Simulation summary

amorphous In-Zn oxide (In:Zn = 2:1), In atom (bonded to 6 O; 3.95 Å from the defect) at an O vacancy holding one H (charge +1; as H on metal; the missing O was bonded to 3 In and 1 Zn; nearest metals Zn at 2.0 Å, In at 2.1 Å, In at 2.2 Å, In at 2.8 Å and In at 3.5 Å)
functional: LAK on r2SCAN geometries
remark: such values missed their lab check, which had only other elements; a learned potential made the glass
quadrupole coupling constant C_Q of ¹¹⁵In: 183 MHz

amorphous phase of In-Ga-Zn-O with 3:1:1 cation stoichiometry, In atom (bonded to 5 O; to 6 O without the defect; 2.57 Å from the defect) at an O vacancy (charge 0; the missing O was bonded to 4 In; nearest metals In at 1.8 Å, In at 2.1 Å, In at 2.4 Å, In at 2.6 Å and In at 3.8 Å)
functional: LAK on r2SCAN geometries
remark: such values missed their lab check, which had only other elements; a learned potential made the glass
quadrupole coupling constant C_Q of ¹¹⁵In: -201 MHz

amorphous ternary oxide containing indium and gallium in a mole ratio of 3 to 1, In atom (bonded to 6 O at 2.07 to 2.41 Å), defect-free, quenched sample 8
functional: HSE06 on r2SCAN geometries
remark: such values missed their lab check, which had only other elements; a learned potential made the glass; the sign means little, as η is near 1
quadrupole coupling constant C_Q of ¹¹⁵In: -151 MHz

amorphous In-Ga oxide (In:Ga = 2:1), In atom (bonded to 6 O at 2.12 to 2.36 Å), defect-free, quenched sample 4
functional: DFT (r2SCAN)
remark: such values missed their lab check, which had only other elements; a learned potential made the glass
quadrupole coupling constant C_Q of ¹¹⁵In: -164 MHz
electric field gradient asymmetry parameter: 0.52

In2O3 with an amorphous structure, In atom (bonded to 6 O; 2.81 Å from the defect) at interstitial H (charge -1; as a hydroxyl; nearest metals In at 2.5 Å, In at 2.6 Å, In at 2.7 Å, In at 2.8 Å and In at 2.9 Å)
functional: HSE06 on r2SCAN geometries
remark: such values missed their lab check, which had only other elements; a learned potential made the glass; it may ionize in a larger cell; metals trap two of the electrons, and in HSE06 such forms are almost never as stable as charge +1; includes a lasting rearrangement of the glass
quadrupole coupling constant C_Q of ¹¹⁵In: -163 MHz

amorphous In-Zn oxide (In:Zn = 5:1), In atom (bonded to 6 O; 3.39 Å from the defect) at interstitial H (charge -1; as H on metal; nearest metals In at 1.9 Å, In at 2.0 Å, In at 2.9 Å, In at 3.1 Å and In at 3.3 Å)
functional: LAK on r2SCAN geometries
remark: such values missed their lab check, which had only other elements; a learned potential made the glass; usually not the lowest form at this charge; includes a lasting rearrangement of the glass
quadrupole coupling constant C_Q of ¹¹⁵In: -146 MHz

amorphous ternary oxide containing indium and gallium in a mole ratio of 1 to 2, In atom (bonded to 6 O; to 5 O without the defect; 3.51 Å from the defect) at an O vacancy (charge +2; the missing O was bonded to 1 In and 3 Ga; nearest metals Ga at 1.8 Å, Ga at 2.3 Å, In at 2.8 Å, Ga at 3.2 Å and Ga at 3.5 Å)
functional: DFT (r2SCAN)
remark: such values missed their lab check, which had only other elements; a learned potential made the glass
quadrupole coupling constant C_Q of ¹¹⁵In: -354 MHz
electric field gradient asymmetry parameter: 0.27

amorphous ternary oxide containing indium and zinc in a mole ratio of 1 to 2, In atom (with a share of the trapped electrons; neighbours O at 2.13, 2.25 and 2.27 Å; nearest metal Zn at 3.07 Å; 2.42 Å from the defect) at interstitial H (charge -1; as a hydroxyl; nearest metals In at 2.4 Å, Zn at 2.5 Å, Zn at 2.5 Å, In at 2.6 Å and Zn at 3.4 Å)
functional: LAK on r2SCAN geometries
remark: such values missed their lab check, which had only other elements; a learned potential made the glass; it may ionize in a larger cell; metals trap two of the electrons, and in HSE06 such forms are almost never as stable as charge +1
quadrupole coupling constant C_Q of ¹¹⁵In: -304 MHz
electric field gradient asymmetry parameter: 0.42